Simulation summary

| formula | case | method | sum of net atomic Bader charges over the adsorbate [e] | adsorption-induced work function shift Δφ [eV] | upper end of the adsorbate's harmonic vibrational spectrum [cm-1] |
|---|---|---|---|---|---|
| NH2 adsorbed on the Mo(321) surface precovered with 7.2 × 10^14 Br atoms/cm² | 1.11 nm² cell | rev-vdW-DF2 | -0.45 | -0.04 | 3403 |